{"compound": "Ti", "space_group": "No. 225", "system": "(001) slab, 10.3 Å thick layer", "method": "PBEsol", "electronic density of states near the Fermi level (within about 0.2 eV) [states/eV per atom]": 1.936}
{"compound": "PtIr3", "space_group": "No. 194", "method": "rVV10", "electronic density of states near the Fermi level (within about 0.2 eV) [states/eV per atom]": 1.537}
{"compound": "MoN", "space_group": "No. 194", "method": "AM05", "electronic density of states near the Fermi level (within about 0.2 eV) [states/eV per atom]": 0.399}
{"compound": "Al3CuNi2", "space_group": "No. 65", "system": "(010) slab, 6.1 Å thick layer", "method": "PBE", "electronic density of states near the Fermi level (within about 0.2 eV) [states/eV per atom]": 0.479}
{"compound": "beta-Sn", "system": "(100) slab, 11.7 Å thick layer", "method": "LDA", "electronic density of states near the Fermi level (within about 0.2 eV) [states/eV per atom]": 0.515}
{"compound": "MnCrTe2", "space_group": "No. 123", "system": "(110) slab, 11.5 Å thick layer", "method": "LDA", "electronic density of states near the Fermi level (within about 0.2 eV) [states/eV per atom]": 0.564, "spin polarization P close to the Fermi level [%]": 23.53, "maximum local spin moment [Bohr magnetons]": 4.434}
{"compound": "LiVO2", "space_group": "R-3m", "system": "(11-20) surface, 6.9 Å film", "method": "AM05", "electronic density of states near the Fermi level (within about 0.2 eV) [states/eV per atom]": 0.532}
{"compound": "Mo5Nb", "space_group": "No. 10", "method": "PBE", "electronic density of states near the Fermi level (within about 0.2 eV) [states/eV per atom]": 0.527, "Hill-averaged shear modulus G_H [GPa]": 107.8, "E_VRH [GPa]": 281.8, "Poisson's ratio (Hill)": 0.308, "v_L (polycrystal) [km/s]": 6.282, "polycrystalline shear wave velocity [km/s]": 3.311}
{"compound": "FeCo", "system": "(110) surface slab, ≈8 Å thick, Fe → Al substitution at the outermost Fe sites", "method": "r2SCAN", "electronic density of states near the Fermi level (within about 0.2 eV) [states/eV per atom]": 0.313, "spin polarization P close to the Fermi level [%]": 1.38, "maximum local spin moment [Bohr magnetons]": 2.981}
{"compound": "InBiMnTe4", "space_group": "No. 160", "method": "LDA", "electronic density of states near the Fermi level (within about 0.2 eV) [states/eV per atom]": 0.400, "spin polarization P close to the Fermi level [%]": 11.82, "maximum local spin moment [Bohr magnetons]": 4.462}
{"compound": "Ta2HfSi6", "space_group": "No. 21", "system": "(001) slab, 13.3 Å thick layer", "method": "WC", "electronic density of states near the Fermi level (within about 0.2 eV) [states/eV per atom]": 0.436}
{"compound": "ordered NiP0.5As0.5", "space_group": "No. 12", "system": "(010) slab, 7.0 Å thick layer", "method": "RPBE", "electronic density of states near the Fermi level (within about 0.2 eV) [states/eV per atom]": 0.470}